Computed values

## ZnCoI4 (#88)
r2SCAN+U+rVV10 results
sizes of spin moments (with spin-orbit coupling, Co): 2.58 μB

## In2NpCl4F2 (#12)
r2SCAN+rVV10 results
nearest neighbours (Np–F): 2.11 Å
nearest neighbours (In–F): 2.54 Å
nearest neighbours (Np–Cl): 2.64 Å

## PdPt8Cu2 (C2/m)
r2SCAN results
interband ε2 (0.5 eV): 221
interband ε2 (0.75 eV): 127
interband ε2 (1 eV): 81
interband ε2 (1.25 eV): 53
interband ε2 (1.5 eV): 38
interband ε2 (2 eV): 23

## Gd5Sb3 (P63/mcm)
r2SCAN+rVV10 results
bulk modulus: 66 GPa

## Li2Cr(AsO4)(CO3) (P21/m)
r2SCAN+U results
mean electron mass: 1.20 m_e

## C2H2Cu3I2N3 (#13)
r2SCAN+rVV10 results
mean Bader basin volume (Cu): 16.1 Å³
mean Bader basin volume (C): 8.9 Å³
mean Bader basin volume (N): 13.2 Å³
mean Bader basin volume (H): 5.8 Å³
mean Bader basin volume (I): 39.6 Å³

## V10Mo (C2/m)
r2SCAN results
states at the Fermi level per eV per atom of its element (V 3d): 1.16
states at the Fermi level per eV per atom of its element (Mo 4d): 0.46

## LiMnPuO6 (#163)
r2SCAN results
energy of formation: -2.2 eV/atom

## C28H30N4O14S2 (#2)
r2SCAN+rVV10 results
energy above hull: 189 meV/atom
cohesive energy: 4.92 eV/atom
density: 1.62 g/cm³

## Cu2CdSnTe2S2 (#42)
r2SCAN+rVV10 results
elastic constant (C44): 28.5 GPa
elastic constant (C55): 24.9 GPa
elastic constant (C66): 12.0 GPa

## Co2AuSn4 (R-3m)
r2SCAN results
remark: metallic, and in good metals electrons carry most of the heat
bulk over shear modulus: 2.29
longitudinal sound speed: 4.28 km/s
transverse sound speed: 2.25 km/s
mean sound speed: 2.51 km/s
Debye temperature: 279 K
minimum lattice thermal conductivity: 0.68 W/(m K)

## MgCr2O6 (#38)
HSE06 results
calculated band gap: 3.9 eV